Computed values

Crystal & System & Theory & Remark & Harmonic vibrational frequency [1/cm] \\
\hline
alpha-cristobalite SiO2 (101) surface carrying 4.9 × 10¹⁴ single silanols/cm² & band of the Se-H stretch of SeH bonded to Hf (one mode per cell) at the reacting site after the step O-HfCl3* + H2Se → O-HfCl2(SeH)* + HCl (earlier: HfCl4 binds at O-H and loses Cl as HCl), computational cell 1.6 nm² in area & DFT-PBEsol & such values missed their lab check in r2SCAN+rVV10; the product may have lower forms & 2329 \\